Simulation summary

Formula & Space group & Case & Functional & Formation energy [eV per atom] \\
\hline
Bi$_2$O$_6$Te & P321 & - & DFT (r2SCAN) & -1.26 \\
Ba$_4$CsKO$_5$ & P2/m & - & r2SCAN+rVV10 & -2.37 \\
calcium thorium phosphate (CaTh(PO$_4$)$_2$) & Pmmn & - & DFT (r2SCAN) & -3.21 \\
Al$_8$Mo$_{63}$Rh$_9$ & P4/mmm & - & DFT (r2SCAN) & -0.18 \\
GeO$_4$PdRb$_2$ & P2$_1$ & - & DFT (r2SCAN) & -1.52 \\
MnO$_6$TeZn & P$\bar{3}$1c & - & r2SCAN+U & -1.53 \\
F$_7$RhSn & Imma & - & DFT (r2SCAN) & -2.23 \\
BTe & C2/m & - & hybrid DFT (HSE06) & 0.09 \\
K$_2$LiSe$_4$V & Fddd & - & r2SCAN+rVV10 & -1.22 \\
Ti3TaSi4 & Pm & - & DFT (r2SCAN) & -0.72 \\
IrLaSi & P2$_1$3 & NSP calculation & DFT (r2SCAN) & -1.10 \\
CaI$_6$K$_4$ & R$\bar{3}$c & - & DFT (r2SCAN) & -1.74 \\
silver thioaluminate (AgAlS$_2$) & Pna2$_1$ & - & r2SCAN+rVV10 & -0.90 \\
Ag$_5$Cd$_4$CuIn$_{10}$Li$_4$S$_{24}$ & P1 & - & r2SCAN+rVV10 & -0.78 \\
NSc$_2$Se & R$\bar{3}$m & - & DFT (r2SCAN) & -1.91 \\
Zn2InSbTe2 & Imm2 & - & r2SCAN+rVV10 & -0.39 \\